Calculated properties

CdTe (F-43m) with N on 6.25% of the Te sites (9.0×10²⁰ cm⁻³), periodic array of neutral dopants, at the undoped r2SCAN+rVV10 lattice, no spin-orbit coupling
functional: LAK on r2SCAN geometries
remark: not checked against measurements
folding-corrected band slope dE/dk at the Fermi surface relative to the undoped band's: 0.91
unfolded spectral weight at the Fermi level: 90 %
relative N weight in the band's Fermi-surface states: 3.5 %
percentage contribution of the replaced atom to the undoped band at the Fermi level: 5.2 %

vitreous MgAl2O4, one Ar atom, at one cell's bottleneck, in a ring of 4 Al, 1 Mg and 5 O atoms, centred 1.36 Å from the nearest atom of the undisturbed glass, closest contact Ar to O 2.37 Å
functional: rev-vdW-DF2 on r2SCAN+rVV10 geometries
remark: not checked against measurements; a learned potential made the glass; bonds of the glass change; a lower path may be missing
activation energy for permeation, from the gas phase to the top of the easiest path through the glass: 5.06 eV
diffusion barrier (highest point on the lowest-barrier path through the glass, relative to the lowest-energy site): 2.97 eV

Si(SiH3)2F-H + H2O (aqueous Si–H cleavage, H3PO4-assisted, Si cluster model), associative attack at 1 molar etchant, with 3 more water molecules included explicitly
functional: PBE0-D3(BJ)/SMD//B3LYP-D4
remark: this method missed its lab check
Gibbs free energy of activation ΔG‡ at 25 °C for the greatest climb from the reactants or any previously reached minimum: 82.2 kJ/mol
log10 of the Eyring rate constant per bond (s⁻¹) at 25 °C and 1 M etchant: -1.6

dissociation of adsorbed Al(iPr-amd)I2 into adsorbed AlI2 and adsorbed iPr-amd on Al-terminated Ni2Al3(10-11), iPr-amd: N,N'-diisopropylacetamidinate
functional: harmonic transition-state theory on RPBE//rev-vdW-DF2
remark: the barrier may be far too high, as the path may not begin at the reactant's lowest pose; only an estimate, as no saddle converged
common logarithm of the rate constant of the back reaction in s⁻¹ per site, at 300 °C and unit coverages: -4.5
common logarithm of the reaction probability per molecule striking the surface from the gas at 300 °C: -15.7

antipolar orthorhombic (Pbca) HfO2 with Y on 12.5% of the cation sites and compensating vacancies on 3.12% of the O sites, clamped to the polar phase's (111) plane at +2% biaxial strain, in its own lowest orientation, one quasi-random Hf28Y4O62 cell
functional: r2SCAN+rVV10
Y effective coordination number: 6.7
average length of bonds to Y: 2.292 angstrom
Hf effective coordination number: 6.5
average length of bonds to Hf: 2.134 angstrom
O effective coordination number: 3.4
average length of bonds to O: 2.146 angstrom

Si (Fd-3m) doped with 0.781 at.% substitutional V (3.9×10²⁰ cm⁻³), non-SOC calculation, ordered array of neutral impurities, host at its undoped r2SCAN lattice constants
functional: TASK on r2SCAN geometries
remark: not checked against measurements; its carriers are neither clearly free nor bound
doping-induced conduction band edge shift (aligned at the host cores): 0.036 eV
CBM spectral weight: 88 %
percentage contribution of vanadium to the conduction band minimum (CBM): 6.4 %
spin splitting at the bottom of the conduction band (E_minority − E_majority): 0.000 eV

amorphous In-Ga-Zn oxide (In:Ga:Zn = 1:3:2), O atom (bonded to 1 In, 1 Ga and 1 Zn; 2.79 Å from the defect) at an O vacancy with one H 3.9 Å away (charge -1; as H on metal; the missing O was bonded to 2 Ga and 1 Zn; the metals nearest to the vacant site are Zn at 1.2 Å, Ga at 1.8 Å, Ga at 2.2 Å, Zn at 3.1 Å and Zn at 3.6 Å)
functional: r²SCAN
remark: not checked against measurements; a learned potential made the glass; metals trap two of the electrons, and in HSE06 such forms are almost never as stable as charge +1; includes a lasting rearrangement of the glass; without the cell's charged background, about 0.2 eV higher per unit of positive charge; with the core hole its sign may differ
O 1s XPS binding energy shift (initial-state approximation) referenced to the mean of all O sites in the defect-free film: -0.25 eV
initial-state contribution to the O 1s binding energy shift, referenced to the same atom with no defect present: -0.02 eV

reaction Co(tmeda)* → Co(CH3N(CH2)CH2CH2N(CH3)CH3)* + H* on Al/Co-terminated CoAl(110) precovered with 5.5 AlCl per nm², 0.91 nm² cell, tmeda: tetramethylethylenediamine
functional: r2SCAN+rVV10//rev-vdW-DF2
remark: this method puts whole depositions too far uphill; the energy of spin polarization is rev-vdW-DF2's; an adsorbed state may be short-lived; the slab's lower magnetic state isn't used
Δ_rE for separately adsorbed species: -0.63 eV

β-Si3N4(0001) with OH and NH coverages of 6.0 and 6.0 nm⁻², etch step (*N)2(*NH)Si(OH) + HF(g) + NH3(g) → (*N)2SiF(OH)···*NH2 + NH3(g) (HF adding across the Si-N back bond (to *NH), with NH3 as the proton's relay), simulation box with 1.50 nm² in-plane area
functional: HSE06-D3(BJ)//r2SCAN+rVV10
remark: r2SCAN+rVV10 missed its lab check on barriers; a higher saddle may lie on the way; a lower path may exist; the saddle covers only a later part of the step; the surface is metastable, as it has a lower form
TS energy relative to isolated reactants: 0.20 eV

otherwise H-covered AlN(0001)-(2×2) N-adatom surface, reaction SiH3* + H* → SiH4(g) (recombinative desorption) at an adatom and the nearest rest atom (N-SiH3 and Al-H), slab model with a 1.00 nm² lateral cell
functional: HSE06-D3(BJ)//r2SCAN+rVV10
remark: r2SCAN+rVV10 missed its lab check on barriers
forward reaction barrier, E_a,fwd: 2.93 eV
backward barrier from the adsorbed products: 0.03 eV
maximum uphill energy along the full pathway through desorption, from any state to any later one: 3.60 eV

reaction Ir(EtCp)(chd)* + O* → Ir(EtCp)* + cyclo[CH(O)CHCH2CH2CHCH]* on Ir(100), chd: 1,3-cyclohexadiene
functional: RPBE//rev-vdW-DF2
remark: this method puts whole depositions too far uphill; an adsorbed state has a lower form, perhaps behind a barrier
Δ_rE for separately adsorbed species: -2.95 eV

WC (#187), V_C–Ar complex
functional: PBEsol on rescaled r2SCAN geometries
remark: not checked against measurements; the small cell strains the interstitial, raising its energy
log₁₀(N_vac/N_host) for a trapped Ar fraction of 0.5 at T = 100 °C: -101.4
log₁₀(N_vac/N_host) for a trapped Ar fraction of 0.5 at T = 400 °C: -56.1
log₁₀(N_vac/N_host) for a trapped Ar fraction of 0.5 at T = 800 °C: -35.1

zinc-blende GaAs (F-43m), As on Ga's site next to a vacancy of Ga, net spin 0 μB at charge -1 and 1 μB at charge -2
functional: DD-r2SCAN
remark: such values missed their lab check
PL FWHM (0 K, hole capture, initial charge -2): 0.13 eV

MgO (#225), Fe(Mg), spin state with total moment 4 μB for defect charge +2 and 5 μB for defect charge +1
functional: HSE06
remark: such energies were too low in their lab check
vertical PL energy, conduction band electron captured by the defect at q = +2: 4.82 eV
vertical photoionisation energy for hole release from charge state +2: 1.72 eV

OH-terminated m-HfO2(-111) (terminal OH: 2.3 nm⁻², bridging OH: 2.3 nm⁻²), Br atom (in Br3Si; bonded to Si, and to Hf of the surface; one of 2 alike) of reacted SiBr4 (split into Br3Si (on Hf and O) and Br (on Hf)), adsorbed at an areal density of 0.76/nm²
functional: PBEsol ΔSCF on r2SCAN+rVV10 geometries
remark: not checked against measurements; other products may be lower
chemical shift ΔE_b of the bromine 3d5/2 binding energy relative to bromine bonded to silicon in SiBr4 vapour: -1.83 eV

rutile TiO2 with 2 Al_Ti and 1 V_O per 8-f.u. cell, lowest-energy arrangement considered, (110) film with in-plane lattice parameters fixed to those of SnO2, SG P1
functional: r2SCAN+rVV10
remark: not checked against measurements; the film keeps a shear from its dopants' order
in-plane strain ε_∥ applied via the basal lattice parameter (> 0 for tension): 4.71 %
imposed in-plane lattice strain via the c-axis length (+ = tensile): 8.37 %

In-Zn-O in the amorphous phase (In:Zn at. ratio 1:2), 11 O atoms (those within 4 Å of the defect) at interstitial H (charge -1; as H on metal; nearest metals Zn at 1.9 Å, In at 1.9 Å, Zn at 1.9 Å, Zn at 3.2 Å and Zn at 3.2 Å)
functional: r²SCAN
remark: not checked against measurements; a learned potential made the glass; usually not the lowest form at this charge; includes a lasting rearrangement of the glass; without the cell's charged background, about 0.2 eV higher per unit of positive charge
average O 1s XPS binding-energy shift (initial-state approximation, referenced to the same atoms without the defect): -0.10 eV

amorphous Ga-Zn oxide (Ga:Zn = 1:1), O atom (bonded to 2 Ga and 1 Zn; 3.86 Å from the defect) at interstitial H (charge +1; as a hydroxyl; nearest metals Zn at 2.3 Å, Zn at 2.4 Å, Zn at 2.4 Å, Zn at 2.6 Å and Ga at 3.6 Å)
functional: HSE06 on r2SCAN geometries
remark: such values missed their lab check; a learned potential made the glass
¹⁷O QCC (C_Q): 5.93 MHz

(101) surface of α-cristobalite SiO2 with 4.9 Q³ silanols per nm², reaction O-SiH2Me* + H2O → O-SiHMe(OH)* + H2 (co-reactant's ligand exchange; following O-H* + SiH3Me → O-SiH2Me* + H2; the grafted Si is bonded to one O of the surface), simulation box cross-sectional area: 1.63 nm2
functional: HSE06-D3(BJ)//r2SCAN+rVV10
remark: not checked against measurements
adsorption energy E_ads of the reactant (negative = exothermic): -0.66 eV
ΔE from infinitely separated reactants to infinitely separated products: -1.29 eV
energy of the adsorbed products relative to the separated reactants, prior to desorption: -1.37 eV
desorption energy of the gaseous byproduct: 0.09 eV

gaseous BHBr2, name: dibromoborane
functional: binary-encounter-Bethe (BEB) theory on G0W0 levels//ωB97X-D3(BJ)
remark: not checked against measurements
electron-impact TICS at 12 eV: 0.346 Å²
electron-impact TICS at 15 eV: 1.93 Å²
electron-impact TICS at 20 eV: 4.67 Å²
electron-impact TICS at 30 eV: 8.06 Å²
electron-impact TICS at 50 eV: 10.3 Å²
electron-impact TICS at 70 eV: 10.5 Å²

Hf in place of one Ni atom 5.2 Å below the ferromagnetic Ni(100) surface
functional: RPBE on rescaled rev-vdW-DF2 geometries
remark: the same calculation in rev-vdW-DF2 missed its lab check on pure metals
E_sub (Hf from Hf(s), Ni to FM Ni(s)): -1.15 eV

In-Zn-O in the amorphous phase (In:Zn at. ratio 5:1), O atom (bonded to 3 In and 1 Zn; 2.59 Å from the defect) at an O vacancy holding one H (charge +1; as H on metal; the missing O was bonded to 2 In and 1 Zn; nearest metals Zn at 1.9 Å, In at 2.2 Å, In at 2.6 Å, Zn at 2.7 Å and In at 3.3 Å)
functional: r²SCAN
remark: such values missed their lab check; a learned potential made the glass; includes a lasting rearrangement of the glass; the sign means little, as η is near 1
¹⁷O QCC (C_Q): 0.63 MHz
EFG asymmetry parameter η: 0.95

(001)-oriented polar orthorhombic Hf0.5Zr0.5O2 (space group Pca2_1) between short-circuited nitrogen-terminated TiN(111) electrodes, 8 cation planes thick, ordered alloy, rock-salt TiN strained to fit the film, abrupt single-domain model, polarization counted from cubic fluorite, with 1/2 O added for each outermost cation at its top interface
functional: RPBE on r2SCAN+rVV10 geometries
remark: not checked against measurements; an electrode reconstructed; such voltages were far off in lab checks, mostly with the wrong sign
built-in potential at zero displacement field (top minus bottom electron barrier): -0.34 V

bare (0001) surface of α-Al2O3, surface Al atom (bonded to 3 O, and to N of the adsorbate; 0.6 Å above the adsorbate-free surface's top heavy atom) beside the adsorbed product of the step NH3 → NH2* + H* (NH3 dissociates at a bond to H), adsorbed at an areal density of 0.73/nm²
functional: PBEsol ΔSCF on r2SCAN+rVV10 geometries
remark: the product may have lower forms
Al 2p3/2 CLS relative to the substrate component: -0.48 eV

pristine (-111) facet of m-ZrO2, O atom (bonded to 2 O, and to Zr of the surface) of intact adsorbed O3, adsorbed at an areal density of 0.75/nm²
functional: r2SCAN ΔSCF on r2SCAN+rVV10 geometries
remark: its lab check passed, but had no case like this
initial-state part of BE(O 1s) − BE(substrate O 1s): 4.43 eV

In-Zn-O in the amorphous phase (In:Zn at. ratio 2:1), H atom (neighbours In at 1.82 Å (which has 4 O), In at 2.27 Å (5 O); nearest O at 2.81 and 2.89 Å) at an O vacancy holding one H (charge +1; as H on metal; the missing O was bonded to 4 In; nearest metals In at 1.9 Å, In at 2.4 Å, In at 2.4 Å, In at 2.8 Å and Zn at 3.5 Å)
functional: LAK on r2SCAN geometries
remark: such values missed their lab check, which had only other elements; a learned potential made the glass
²H quadrupole coupling constant C_Q: 0.059 MHz
EFG asymmetry parameter η: 0.07

(001)-oriented polar orthorhombic Hf0.5Zr0.5O2 (space group Pca2_1) between short-circuited tantalum-terminated TaN(111) electrodes, ordered alloy slab spanning 8 cation planes, NaCl-structure TaN constrained to the film's in-plane lattice, one domain, abrupt interfaces, 1/2 extra fluorine per outermost cation at the top interface, P referenced to cubic fluorite and pointing away from that interface
functional: RPBE on r2SCAN+rVV10 geometries
remark: not checked against measurements; an electrode reconstructed
electric field across the film thickness (negative when opposing the polarisation): 2.4 MV/cm

Si0.5Ge0.5(100) with Si–OH and Ge–H on every dimer, alternating sides along the dimer row, C atom (in C3H9Si; bonded to 3 H and Si; one of 3 alike) of reacted SiHMe3 (split into C3H10OSi (with OH from the slab, with no bond to the surface) and H (on Si)), adsorbed at an areal density of 0.82/nm²
functional: r2SCAN on r2SCAN+rVV10 geometries
remark: one random arrangement of the alloy; other products may be lower
initial-state Bader charge of C (no core hole): -0.74 e
Bader charge of C with the core hole (hole charge included): -1.39 e
screening electrons gained by the adsorbate with the core hole (Bader count, which overstates charge transfer): 0.09
range of initial-state C 1s core-level shifts among like atoms (max − min): 0.28 eV

formation of CoCl* and Cl* from CoCl2* on the Co/Si-terminated CoSi(100) slab with Co preadsorbed at an areal density of 20.5 nm⁻², slab area 1.17 × 10⁻¹⁴ cm² per cell
functional: rev-vdW-DF2
remark: this method puts whole depositions too far uphill; it may split as it lands
Δ_rE for separately adsorbed species: -0.01 eV

GeO2/Ge(001), Ge atom (bonded to 3 Ge at 2.47 to 2.49 Å; 0.0 Å from the defect's centre; 1.3 Å into the Ge from the interface) at a Ge dangling bond (backed by three Ge) (charge -1; 1.3 Å into the Ge from the interface) in a stack
functional: r2SCAN ΔSCF on HSE06 geometries
remark: atoms' shifts narrowly missed their lab check; one small model of the interface
Ge 2p binding energy minus its mean over interior atoms of the germanium without the defect: -1.03 eV

Dy2O3 (Ia-3), platinum substituting for dysprosium, Wyckoff position 24d, coordinated by 6 O at an average distance of 2.28 Å
functional: HSE06
remark: spin-orbit coupling matters here, and is left out; less sure for a partly filled d or f shell; the host's gap may be too narrow
(+2/+1) defect level above the top of the valence band: 0.98 eV
(+2/+1) defect level below the bottom of the conduction band: 4.48 eV
(+1/-1) defect level above the top of the valence band: 2.64 eV
(+1/-1) defect level below the bottom of the conduction band: 2.83 eV
(-1/-3) defect level above the top of the valence band: 3.90 eV
(-1/-3) defect level below the bottom of the conduction band: 1.56 eV

Ga-Zn-O in the amorphous phase (Ga:Zn at. ratio 2:1), O atom (bonded to 3 Ga and 1 Zn; to 2 Ga and 1 Zn without the defect; 2.86 Å from the defect) at interstitial H (charge -1; as a hydroxyl; nearest metals Ga at 2.4 Å, Zn at 2.5 Å, Ga at 2.7 Å, Zn at 2.8 Å and Ga at 2.9 Å)
functional: r²SCAN
remark: such values missed their lab check; a learned potential made the glass; metals trap two of the electrons; includes a lasting rearrangement of the glass
¹⁷O QCC (C_Q): -4.00 MHz
EFG asymmetry parameter η: 0.32